First-principles data

At the r2SCAN molecular dynamics level, the recoil ejection of Mo from the surface of H-modified Mo(110) (14.3 H nm⁻² added to the bare surface) (kick along the outward normal to the Mo atom, which has 10 Mo-Mo and 3 Mo-H bonds to the surface and lies 1.08 Å below the highest atom, 0.84 nm² cell at 0 K, one trajectory after a recoil of 8.582 eV) shows a force pulling the Mo back (at 13.97 fs) of 2.98 eV/Å, a force pulling the Mo back (at 27.17 fs) of 2.41 eV/Å, a force pulling the Mo back (at 42.57 fs) of 2.44 eV/Å, a force pulling the Mo back (at 57.97 fs) of 2.53 eV/Å, a force pulling the Mo back (at 77.77 fs) of 2.29 eV/Å and a force pulling the Mo back (at 104.17 fs) of 1.59 eV/Å.